Calculations on the band of the O-H stretch of weakly hydrogen-bonded OH bonded to Si (the higher in wavenumber of 2 such; 2 modes per cell) at the reacting site before the step O-H* + SiMe3(NEt2) → O-SiMe2(NEt2)* + CH4 on α-cristobalite SiO2(101) surface with 4.9 single silanol groups per nm² (computational cell 1.6 nm² in area) with rev-vdW-DF2 yield a bond length averaged over the stretching bonds of 0.976 Å.